Computed values

Calculations on tetragonal RuNiAl2 [P4/mmm] (uniaxial [100] strain of -1%) with PBEsol yield a density of states within about 0.2 eV of the Fermi level of 0.348 states/eV per atom, a mean Fermi velocity of 5.325 10⁵ m/s, an energy relative to the unstrained cell of 0.794 meV/atom and a uniaxial stress, positive in tension of -2.217 GPa.
Calculations on Au2Ta2P3Cl3 [Amm2] with revPBE yield a density of states within about 0.2 eV of the Fermi level of 0.399 states/eV per atom.
Calculations on cubic CoTi [Pm-3m] with PBEsol yield a density of states within about 0.2 eV of the Fermi level of 1.088 states/eV per atom, a mean Fermi velocity of 3.242 10⁵ m/s, a spin polarisation near the Fermi level of 13.28 % and a largest spin moment on one atom of 0.720 μB.
Calculations on orthorhombic HfWRu2 [Pmmm] with PBE yield a density of states within about 0.2 eV of the Fermi level of 1.052 states/eV per atom and a mean Fermi velocity of 3.625 10⁵ m/s.